First-principles data

CN adsorbed on Ni-terminated δ-Ni2Si(100) (axes b < a < c) precovered with 7.6 Si per nm², 1.05 nm² cell; RPBE//rev-vdW-DF2 (remark: the same calculation in rev-vdW-DF2 missed its lab check on clean surfaces); ΔE_form with CH4, NH3 and H2 gases as the energy reference 3.05 eV; adsorption energy difference from the bare surface (positive if weaker) 0.61 eV
hydroxylated alpha-Al2O3 (0001) carrying 15.3 × 10¹⁴ bridging OH/cm², band of the antisymmetric Ru-C stretch of C bonded to O and Ru (mixed with the skeletal bend at C bonded to three C and Ru; the higher in wavenumber of 2 such; one mode per cell) at the reacting site after the step Ru(dmbd)(CO)3 → Ru(dmbd)(CO)2* + CO (dmbd = 2,3-dimethylbutadiene), 1.4 nm² cell; rev-vdW-DF2 (remark: such values missed their lab check in r2SCAN+rVV10; the product may have lower forms); vibrational frequency in the harmonic approximation 492 cm-1
amorphous Ga2O3, O atom (bonded to 3 Ga at 1.84 to 1.99 Å) (the higher in coupling of 2 such), defect-free, quenched sample 8; LAK on r²SCAN geometries (remark: such values missed their lab check; a learned potential made the glass); ¹⁷O quadrupole coupling C_Q (eQV_zz/h) 5.50 MHz
vacant O site with 2 N occupying 2 adjacent O sites, near the amorphous SiO2/amorphous InGaZnO4 interface, 0.7 Å into the amorphous InGaZnO4 from interface 2; HSE06 (remark: one site in one model; its depth differs with its charge); total spin magnetisation in charge state 0 0.00 μB
hexagonal tantalum nitride in P-6m2, S interstitial, most stable site, S takes a site of N and pushes that atom out, S next to 6 Ta and 4 N, host N displaced off the lattice sites, S taken from S2 gas; PBEsol on rescaled r²SCAN geometries (remark: not checked against measurements; the small cell strains the interstitial, raising its energy); energy of solution ΔE_sol (ZPE not included) 5.86 eV; solution energy including r2SCAN zero-point energy 5.93 eV
cubic copper in Fm-3m, (111) cleavage through a layer of substitutional S on Cu sites, 18.09 S per nm² or 1 per primitive cell of the plane, neutral cell, cut between atomic planes 2.06 Å apart; RPBE on rescaled r²SCAN geometries (remark: the same calculation in r2SCAN missed its lab check); E_seg per S atom (bulk → relaxed cleavage surface, negative values weaken cohesion) -0.67 eV; relative change in relaxed work of separation with respect to the pure crystal -82.8 %
beta-silicon nitride, Ti-for-Si substitution paired with a P-for-Si substitution, charge 0, spin 1/2, about C1 symmetry; PBEsol on HSE06 geometries; combined contribution of all nitrogen atoms to the net spin magnetisation 0.15 electrons; combined contribution of all phosphorus atoms to the net spin magnetisation 0.02 electrons; combined contribution of all silicon atoms to the net spin magnetisation 0.11 electrons; combined contribution of all titanium atoms to the net spin magnetisation 0.72 electrons
Ru(Me-amd)2(CO)2 adsorbed on Ru(10-15) precovered with 5.9 NH per nm², 1.69 nm² cell, Me-amd: N,N'-dimethylacetamidinate; rev-vdW-DF2 (remark: the layer rearranges into a higher form than its reference, and a lower one may exist; the search may have missed a lower arrangement of the layer); q_ads (Bader) -1.31 e; Δφ on adsorption -0.25 eV; top harmonic vibrational frequency of the adsorbed species 3057 cm-1
oxidation of the Si–Ge bond in SiGe (modeled by the cluster SiH(OH)2-GeH3) by H2O2 combined with HF in aqueous solution, 3 further explicit waters, etchant at 1 mol/L, its parts already together, multistep oxidation; PBE0-D3(BJ)/SMD//B3LYP-D4 (remark: this method missed its lab check; the change with temperature is unreliable; ωB97M-V's barriers for Ge and SiGe are far above those from measured etch rates); log10 of the Eyring rate constant per bond (s⁻¹) at 80 °C and 1 M preassociated etchant 1.4
cubic scandium trialuminide in Pm-3m, Ru randomly substituted for Al, 5.8 per 100 lattice sites, or 8% of the Al sites; PBEsol; g(EF), electronic density of states per atom at the Fermi level 0.42 states/(eV atom)
clean Co(0001), ordered monolayer of the phosphonic acid C6H6F9O3P (R-PO(OH)2 → RPO3H* + ½ H2, R = 1H,1H,2H,2H-perfluorohexyl), 3.17 molecules per nm², 1 per cell; r²SCAN+rVV10 on rev-vdW-DF2 geometries (remark: this kind of calculation missed its lab check; such changes were mostly too negative); overlayer-induced change in work function ΔW -0.28 eV
4H-SiC (P63mc) at a substitutional Mn doping level of 7.6×10²⁰/cm³ (1.56% of Si lattice sites), periodic array of neutral dopants, site beside 4 C (quasi-cubic), at the undoped r2SCAN lattice, site symmetry 3m, no spin-orbit coupling; TASK on r²SCAN geometries (remark: not checked against measurements; another form is close in energy, and other methods may prefer it); calculated energy gap change due to doping, between the band edges of host character 0.064 eV
Ge(100)-(2×1), with one H on each dimer atom, etch step (*Ge)2(*GeH)GeF + HF(g) → (*Ge)2GeF2 + *GeH2 (HF breaking the Ge-Ge dimer bond), 1.28 nm² cell; transition-state theory on r²SCAN+rVV10 (remark: this method missed its lab check on barriers); log10 of the forward rate constant (s⁻¹) at 25 °C, starting from the adsorbed reactant -11.0; log10 of the forward rate constant (s⁻¹) at 250 °C, starting from the adsorbed reactant -0.8; log10 of the forward rate constant (s⁻¹) at 600 °C, starting from the adsorbed reactant 4.7
amorphous indium zinc oxide with an atomic In:Zn ratio of 2:1, O atom (bonded to 3 In and 1 Zn; 2.55 Å from the defect) at an O vacancy holding one H (charge -1; as H on metal; the missing O was bonded to 3 In; nearest metals In at 1.9 Å, In at 2.0 Å, In at 2.7 Å, Zn at 3.0 Å and Zn at 3.1 Å); r²SCAN (remark: such values missed their lab check; a learned potential made the glass; it may ionize in a larger cell; metals trap two of the electrons, and in HSE06 such forms are almost never as stable as charge +1); ¹⁷O quadrupole coupling C_Q (eQV_zz/h) 4.72 MHz; quadrupolar asymmetry 0.75
cubic carbon in Fd-3m, substitutional Bi dopant, neutral, 1 unpaired electron; r²SCAN; Bi self-force constant along the softest principal axis 52.4 eV/Å²; on-site force constant of Bi along the intermediate principal axis 54.6 eV/Å²; on-site IFC of Bi (stiffest axis) 54.6 eV/Å²
MgO in Fm-3m, Ga on Mg's site next to a vacancy of O, charge +1, atom: Mg with 5 O at 2.02 to 2.08 Å, 2.2 Å from the defect; PBEsol ΔSCF on r²SCAN geometries (remark: such values missed their lab check, which had only other elements; the frozen core may make Mg's shifts 10 to 20% too large); binding-energy shift of the Mg 2p photoemission peak from its position in the defect-free material 0.41 eV
vacancy-compensated Ag-doped Pca2₁ HfO2, Ag on 6.25% of cation sites and vacancies on 4.69% of O sites, stress-free, one quasi-random Hf30Ag2O61 cell; r²SCAN+rVV10; theoretical density 10.197 g/cc; effective frequency of the polar phonons 287 cm-1
polar orthorhombic hafnium oxide in Pca21, Mg-for-Hf substitution paired with a Mg-for-Hf substitution, charge -1, spin 1/2, about C1 symmetry, nucleus: Hf with 7 O at 2.04 to 2.30 Å, 2.3 Å from the atom with the most spin; DD-PBE0 on HSE06 geometries (remark: this charge is never the stable one; the electron may be partly the host's own); site spin magnetisation (Voronoi-cell integration) -0.005 electrons
m-zirconia, F interstitial paired with a Cl-for-O substitution, charge -1, spin 1/2, on the O site with 3 Zr at a mean 2.09 Å, about C1 symmetry, nucleus: Zr with 6 O at 2.12 to 2.30 Å and 1 Cl at 2.48 Å, with the most spin; HSE06 (remark: hardly checked against measurements for such a metal; the orbital term is left out, and may be large; the isotropic part lacks core polarization); b(⁹¹Zr) (axial hf coupling, A∥ = a + 2b) 11.7 MHz
rutile titanium dioxide, Ce-for-Ti substitution; HSE06 (remark: this charge state isn't settled); Ce–O nearest-neighbour bond length for charge +2 2.06 angstrom; distance of the Ce atom from the lattice site, charge +2 0.57 angstrom
N vacancy close to the GaN(0001)/HfO2 interface, 1.5 Å into the GaN from interface 1, the Ga face, (0001), of GaN against HfO2, total charge +2, reaction: H in the N vacancy → the vacancy + H on a nearby anion; r²SCAN (remark: one path at one site in one model; an end point may not be fully relaxed; the products have a lower arrangement; not checked against measurements); reverse barrier 0.75 eV
gaseous VCl3(SMe), name: trichloro(methanethiolato)vanadium; ωB97M-V//ωB97X-D3(BJ) (remark: not checked against measurements; unsure, as CCSD(T) disagrees); vertical IE 9.13 eV; IP_ad 8.94 eV; electron affinity (vertical) 3.16 eV
Rh(acac)(cod) adsorbed on Rh(211) precovered with 5.6 Al per nm², 1.78 nm² cell, acac: acetylacetonate, cod: 1,5-cyclooctadiene; RPBE//rev-vdW-DF2 (remark: the same calculation in rev-vdW-DF2 missed its lab check on clean surfaces; it may split as it lands); binding energy to the surface (negative if bound) -0.40 eV
Ir(111), with a quarter layer of O in fcc hollows (2×2), band of the bend of CH bonded to two C and Ir (mixed with the C-C stretch of CH bonded to two C and Ir; the highest in wavenumber of 6 such; one mode per cell) at the reacting site after the step RuCp2 → Ru(C5H5)* + C5H5*, 1.0 nm² cell; PBEsol (remark: not checked against measurements; the product may have lower forms); IR intensity per cell from the dynamic dipole normal to the surface 0.1 km/mol
H2O attack and B-N bond breaking in B(OH)2-NHBH2 (cluster representing boron nitride), in water, 3 further explicit waters, in pure water, associative path; ωB97M-V/SMD//B3LYP-D4 (remark: this method missed its lab check; a structure keeps a stray imaginary mode); Gibbs free energy of the first intermediate (adduct) relative to the separated reactants at 25 °C 43.3 kJ mol⁻¹
OH-terminated α-cristobalite SiO2(101), 4.9 single SiOH/nm², reaction O-Mn(C5H5)* + N2H4 → O-Mn(NHNH2)* + CpH (co-reactant's ligand exchange; following O-H* + MnCp2 → O-Mn(C5H5)* + CpH; the grafted Mn is bonded to one O and one OH of the surface), 1.63 nm² cell; transition-state theory on ωB97M-V//r²SCAN+rVV10 (remark: r2SCAN+rVV10 missed its lab check on barriers; the products lie above the transition state; the reference surface isn't in its lowest form); log₁₀ of the rate of crossing the barrier from the gas, per free site, in s⁻¹, at p = 1 Torr and T = 200 °C -1.7; log₁₀ of the rate of crossing the barrier from the gas, per free site, in s⁻¹, at p = 1 Torr and T = 300 °C -1.3; log₁₀ of the rate of crossing the barrier from the gas, per free site, in s⁻¹, at p = 1 Torr and T = 400 °C -1.0; base-10 logarithm of the rate constant (s⁻¹) at 100 °C, with the adsorbed state as the initial state -4.1; base-10 logarithm of the rate constant (s⁻¹) at 200 °C, with the adsorbed state as the initial state -0.6; base-10 logarithm of the rate constant (s⁻¹) at 300 °C, with the adsorbed state as the initial state 1.6
a-In–Ga–Zn–O with cation ratio In:Ga:Zn = 3:1:1, O atom (neighbours Ga at 1.91 Å (which has 4 O), Zn at 2.05 Å (4 O), In at 2.27 Å (5 O), In at 2.32 Å (5 O); 2.73 Å from the defect) at an O vacancy (charge 0; the missing O was bonded to 3 In; nearest metals In at 1.7 Å, In at 1.9 Å, In at 2.0 Å, In at 3.6 Å and Zn at 3.7 Å); LAK on r²SCAN geometries (remark: such values missed their lab check; a learned potential made the glass); ¹⁷O quadrupole coupling C_Q (eQV_zz/h) 3.47 MHz; quadrupolar asymmetry 0.55
Si(001)-2×1 with all other surface sites capped by H, band of the Si-H stretch of SiH bonded to Ge and two Si (one mode per cell) at the reacting site after the step Ge2H6(g) → Ge2H5* + H* (at the two atoms of one dimer (bare Si and bare Ge)), 2.4 nm² cell; rev-vdW-DF2 (remark: not checked against measurements; the product may have lower forms); IR intensity per cell from the dynamic dipole normal to the surface 20 km/mol
4H-silicon carbide in P63mc, Zn-for-Si substitution, 4H polytype, hexagonal (h) Si site, charge -1, 1 unpaired electron, no free-carrier scattering, 1e20 defects/cm³; HSE06 (partly with r²SCAN force constants) + T-matrix and Boltzmann transport (remark: the same calculation in r2SCAN missed its lab check on dopants that give free carriers; leaves out scattering by the defect's spin or reorientation; rough, as its electronic state depends on the k-points); mean inverse phonon lifetime at 2 THz from the defect mass difference alone 0.14 ns⁻¹; mean inverse phonon lifetime at 3 THz from the defect mass difference alone 0.85 ns⁻¹; mean inverse phonon lifetime at 4 THz from the defect mass difference alone 3.6 ns⁻¹; mean inverse phonon lifetime at 6 THz from the defect mass difference alone 56 ns⁻¹; mean inverse phonon lifetime at 8 THz from the defect mass difference alone 120 ns⁻¹; mean inverse phonon lifetime at 12 THz from the defect mass difference alone 53 ns⁻¹
gas-phase conversion of IrCl3 to Ir(HCOO)Cl2 via protonolysis by HCOOH with release of HCl; transition-state theory with Eckart tunneling on ωB97M-V//ωB97X-D3(BJ) (remark: this method missed its lab check on rates; overstated, as the saddle lies below the reactants; strong spin-orbit coupling is left out); base-10 logarithm of the limiting high-pressure rate constant k∞ in cm³ molecule⁻¹ s⁻¹ at 100 °C -12.8; base-10 logarithm of the limiting high-pressure rate constant k∞ in cm³ molecule⁻¹ s⁻¹ at 200 °C -13.2; base-10 logarithm of the limiting high-pressure rate constant k∞ in cm³ molecule⁻¹ s⁻¹ at 300 °C -13.4; base-10 logarithm of the limiting high-pressure rate constant k∞ in cm³ molecule⁻¹ s⁻¹ at 400 °C -13.5
Zr–O bond cleavage in Zr(OH)2F-OZr(OH)3 (a cluster model of ZrO2) by HCl in aqueous solution, 3 further explicit waters, etchant at 1 mol/L, its parts already together, a path on which the metal first binds the new group; ωB97M-V/C-PCM//B3LYP-D4 (remark: this method missed its lab check; the metal has fewer neighbors than in many solids, so may react far more easily than its film; the metal may hold too few waters; ωB97M-V's barriers on metals are below measured ones; forms with a further bridge, which can be much lower, were left out); effective activation Gibbs energy at 25 °C (maximum rise above the lowest preceding minimum, reactants and off-path minima included) 66.6 kJ mol⁻¹
amorphous phase of Nb2O5, one triplet O2 molecule, at one cell's bottleneck, centred 1.9 Å from the nearest atom of the undisturbed glass, closest contact O to O 2.32 Å; transition-state theory on r²SCAN+rVV10 (remark: not checked against measurements; a learned potential made the glass; the search can miss sites where the gas takes an electron or reacts; what the saddle joins is unconfirmed; the top is approximate, as no saddle converged; uncertain by an order of magnitude or more; a real film may be far more permeable); log_10 of the 25 °C dilute-gas permeability through that cell, expressed in mol s⁻¹ m⁻¹ Pa⁻¹ -50.9; log_10 of the 200 °C dilute-gas permeability through that cell, expressed in mol s⁻¹ m⁻¹ Pa⁻¹ -37.9; log_10 of the 400 °C dilute-gas permeability through that cell, expressed in mol s⁻¹ m⁻¹ Pa⁻¹ -31.3